Crystal; Space group; System; Functional; Remark; Result
H2SO4-assisted hydrolysis of the Si–N bond in the silicon nitride cluster model SiF3-NHSiH3 in aqueous solution; -; 3 additional explicit water molecules, 1 M preassociated etchant, associative pathway; r²SCAN-D4/SMD//B3LYP-D4; this method missed its lab check; "Gibbs energy of the first intermediate relative to the separated reactants (adduct, 25 °C) 31.2 kJ/mol; Gibbs energy of the second transition state relative to the separated reactants (H transfer, 25 °C) 27.4 kJ/mol; Gibbs energy of the second intermediate relative to the separated reactants (adduct, 25 °C) -7.7 kJ/mol; Gibbs energy of the third transition state relative to the separated reactants (Si-O forms and H transfer, 25 °C) 13.0 kJ/mol; Gibbs energy of the third intermediate relative to the separated reactants (adduct, 25 °C) -22.6 kJ/mol"
hexagonal titanium (Ti); #194; free-standing 1.78 nm thick (10-10) film, 14 atomic layers thick, both Ti surface layers 0.85 Å above the subsurface layer as cut, current in the [0001] direction at 300 K; RPBE on rescaled r²SCAN geometries; "not checked against measurements; functionals differ widely on its moments"; "ballistic conductance per width (Fermi level shifted by -0.2 eV) 10.1 G₀/nm; ballistic conductance per width (Fermi level shifted by -0.1 eV) 10.4 G₀/nm; ballistic conductance per width (Fermi level shifted by +0.1 eV) 14.0 G₀/nm; ballistic conductance per width (Fermi level shifted by +0.2 eV) 17.8 G₀/nm"
bare Mo(110); -; loss peak (mostly the rock of CH3 bonded to N) in the infrared difference spectrum (after less before, reacting groups only, field normal to the surface, 20 cm-1 line width) of the step NMe2* → MeN=CH2* + H* (earlier: NMe2 is adsorbed alone), 1.1 nm² cell; r²SCAN+rVV10; "not checked against measurements; the product may have lower forms"; infrared intensity lost (per cell, as that of one line of the same height) 5.9 km/mol
bulk crystalline BaF2; Fm-3m; etch reaction BaF2(s) + 2 HNMe2(g) → Ba(NMe2)2(g) + 2 HF(g); ωB97M-V//r²SCAN+rVV10; only r2SCAN+rVV10 has a lab check's verdict; overall reaction energy per atom removed 7.62 eV